{"compound": "α-cristobalite SiO2(101) with 4.9 single silanols per nm²", "system": "surface O atom (bonded to Si, and to Hf of the adsorbate; 0.3 Å below the adsorbate-free surface's top heavy atom) beside the adsorbed product of the step O-HfBr3* + H2S → O-HfBr2(SH)* + HBr (earlier: HfBr4 binds at O-H and loses Br as HBr), coverage 0.61 per nm²", "method": "HSE06 ΔSCF on r2SCAN+rVV10 geometries", "remark": "its lab check passed, but had no case like this; the product may have lower forms", "binding energy E_b of the oxygen 1s level with respect to the vacuum level of the surface without adsorbates (calibrated to one measured line) [eV]": 537.12, "XPS chemical shift of O 1s from the substrate component [eV]": -0.83}
{"compound": "hydroxylated monoclinic HfO2(-111), with 2.3 terminal OH and 2.3 bridging OH per nm²", "system": "surface O atom (bonded to 2 Hf, and to Ru of the adsorbate; 0.7 Å below the adsorbate-free surface's top heavy atom) beside the adsorbed product of the step O-H* + Ru(EtCp)2 → O-Ru(EtCp)* + EtCpH, coverage 0.76 per nm²", "method": "r2SCAN ΔSCF on r2SCAN+rVV10 geometries", "remark": "its lab check passed, but had no case like this; the product may have lower forms", "binding energy E_b of the oxygen 1s level with respect to the vacuum level of the surface without adsorbates (calibrated to one measured line) [eV]": 534.78, "XPS chemical shift of O 1s from the substrate component [eV]": -0.42, "ΔBE_initial(O 1s) vs. substrate peak [eV]": -0.26, "relaxation contribution to the O 1s chemical shift with respect to the substrate peak [eV]": -0.16}
{"compound": "hydroxylated α-Al₂O₃(0001) (15.3 bridging OH/nm²)", "system": "O atom (in F4HMoO; bonded to H and Mo; accepting 2 H bonds from O) of the adsorbed product of the step O-MoF5* + H2O → O-MoF4(OH)* + HF (earlier: MoF6 binds at O-H and loses F as HF), adsorbate coverage of 0.73 per nm²", "method": "r2SCAN ΔSCF on r2SCAN+rVV10 geometries", "remark": "its lab check passed, but had no case like this; the product may have lower forms; less sure, as electrons probably drifted into a level that the hole pulls down", "binding energy E_b of the oxygen 1s level with respect to the vacuum level of the surface without adsorbates (calibrated to one measured line) [eV]": 536.90, "XPS chemical shift of O 1s from the substrate component [eV]": 2.66, "relaxation contribution to the O 1s chemical shift with respect to the substrate peak [eV]": 0.05}